Computed values

With r2SCAN+rVV10, we obtain for In₄Se₃ [Pnnm] a volume of 28 Å³ per atom. With r2SCAN+rVV10, we obtain for the (22-1) face of Ba₂GeSb₂ [P2₁/c] a surface energy of 0.6 J/m². With r²SCAN, we obtain for the (101) face of Pd₂USi₂ [I4/mmm] a surface energy of 1.7 J/m². With r²SCAN, we obtain for a neutral In vacancy in In₂Rh₃Hf₂ [R3m] (In-rich) a formation energy of 3.1 eV.